Calculated properties

Within DFT-r2SCAN, the FCC Cu(111)–HCP Ru(0001) contact (most stable of 3 small samples, stacked bottom to top, 13:12 surface unit cells, max. strain 1.4%, 16° twist between close-packed directions, the two interfacial planes randomly intermixed (~50% of atoms exchanged)) (remark: the mixing is imposed, and needn't be stable) is found to have a σ$_{Bader}$(Cu, bottom) of 1.2 e/nm² and a net charge per unit area of the top Ru from Bader analysis of -1.2 e/nm².
the fcc Cu(111) / Rh2Si-terminated MnP-type RhSi(101) junction (stack order bottom → top, 20:4 coincidence-lattice match, strained by at most 1.8%, twist angle 10° between consecutive crystals' close-packed rows) was studied in DFT-r2SCAN (remark: an idealized interface), where its σ$_{Bader}$(Cu, bottom) equals 0.3 e/nm² and its net Bader charge per area of the upper RhSi equals -0.3 e/nm².
Within DFT-r2SCAN, the fcc Cu(111) / 4 atomic planes of fcc Al(111) / fcc Cu(111) junction (listed from the bottom up, matched at 9:7:9 surface cells, strained by up to 1%, each crystal's close-packed rows turned from the last one's by 19° then 19°, the two leads aligned) (remark: an idealized interface) is found to have a σ$_{Bader}$(Cu, bottom) of -6.5 e/nm², a Bader charge per area on the Al (positive = electron loss) of 13.0 e/nm² and a net charge per unit area of the top Cu from Bader analysis of -6.5 e/nm².
Within DFT-r2SCAN, the interface joining the (111) face of fcc copper to the (110) face of CsCl-type RuAl (stack order bottom → top, 12:5 coincidence-lattice match, strained by at most 1.9%, twist angle 5° between consecutive crystals' close-packed rows) (remark: an idealized interface) is found to have a σ$_{Bader}$(Cu, bottom) of -2.1 e/nm² and a net Bader charge per area of the upper RuAl of 2.1 e/nm².
Within DFT-r2SCAN, the fcc Cu(111) / bcc Mo(110) junction (most stable of 3 small samples, stacked bottom to top, 10:8 surface unit cells, max. strain 0.9%, 6° twist between close-packed directions, the two interfacial planes randomly intermixed (~25% of atoms exchanged)) (remark: the mixing is imposed, and needn't be stable) is found to have a σ$_{Bader}$(Cu, bottom) of -3.5 e/nm² and a net charge per unit area of the top Mo from Bader analysis of 3.5 e/nm².
Within DFT-r2SCAN, the interface joining the (111) face of fcc copper to the (110) face of CsCl-type IrAl (stack order bottom → top, 12:5 coincidence-lattice match, strained by at most 1.7%, twist angle 5° between consecutive crystals' close-packed rows) (remark: an idealized interface) is found to have a σ$_{Bader}$(Cu, bottom) of -1.5 e/nm² and a net Bader charge per area of the upper IrAl of 1.5 e/nm².